DFT results

Q: What does AMSET without the carriers' screening of phonons (r2SCAN's bands fitted to HSE06's, with spin-orbit coupling) give for cubic Cd1 In2 S4 [Fd3̄m, cubic]?
A: The μe (AMSET, 900 K) is 65 cm²/Vs, the n-type PF_max at 900 K calculated with AMSET is 5.6 μW/(cm K²), the Seebeck coefficient calculated with AMSET at 900 K and an electron concentration of 10¹⁹ cm⁻³ is -216 uV/K, the peak n-type ZT at 900 K with an assumed lattice thermal conductivity is 0.35, the AMSET-calculated n-type mobility at 900 K along the axis with the second-highest mobility is 65 cm²/Vs and the electron POP scattering rate at 900 K (undoped crystal) is 152.9 per ps.

Q: What does AMSET without the carriers' screening of phonons (r2SCAN's bands fitted to HSE06's, with spin-orbit coupling) give for MgHgTe2 [I-42d] (temperature: 900, bands: hse06, carriers: electrons, doping: 19)?
A: The μe (AMSET, 900 K) is 63 cm²/Vs, the AMSET-calculated n-type mobility at 900 K along the axis with the second-highest mobility is 63 cm²/Vs, the Fröhlich scattering fraction for electrons in the impurity-free crystal at 900 K is 96 %, the electron POP scattering rate at 900 K (undoped crystal) is 167.7 per ps, the AMSET-calculated mobility at 900 K for an electron concentration of 10¹⁹ cm⁻³ is 54 cm²/Vs and the electrical conductivity σ calculated with AMSET for 10¹⁹ cm⁻³ electron doping at 900 K is 86 S/cm.